{"compound": "TaIrSi", "space_group": "Pnma", "system": "aluminum-for-silicon substitution, sublattice concentration 1/8", "method": "HISS", "DOS near EF (about ±0.4 eV) [states/eV per atom]": 0.216}
{"compound": "Ge3N4", "space_group": "P31c", "system": "V substituting for Ge (site 2 of 2), 1 in 12", "method": "HSE06 hybrid DFT", "calculated HOMO-LUMO gap [eV]": 2.296, "total spin magnetic moment of the cell [μ_B]": 1, "maximum spin magnetic moment on a single atom [μ_B]": 0.819}
{"compound": "NiAl2O4", "space_group": "I41/amd", "system": "tin-for-nickel substitution, sublattice concentration 1/4", "method": "MS-B86bl", "remark": "doubtful: it includes the strain energy of another functional's geometry", "substitutional energy [eV]": 0.0}
{"compound": "TaIr5(010) surface", "space_group": "Cmmm", "system": "11.6 Å thick layer", "method": "vdW-DF-cx", "workfunction [eV]": 5.2}
{"compound": "Ag2Al", "space_group": "Fmmm", "method": "EAM (force field)", "remark": "doubtful: it relaxed to a cell whose proportions differ from the given one's by over 8%", "mean atomic volume [Å³/atom]": 17}
{"compound": "RuRh3Co2(11-20) surface", "space_group": "P3m1", "system": "6.6 Å thick layer", "method": "DFT (PBEsol)", "magnetic moment [μ_B/atom]": 0.7}
{"compound": "HfV2WO10", "space_group": "P4", "system": "neutral oxygen vacancy (next to 1 V), 28-atom supercell, referenced to the pure elements", "method": "vdW-DF-cx", "remark": "doubtful: it includes the strain energy of another functional's geometry", "energy of formation [eV]": 4.0}
{"compound": "TaVMo", "space_group": "P4/nmm", "method": "HSE06 hybrid DFT", "DOS near EF (about ±0.2 eV) [states/eV per atom]": 0.851}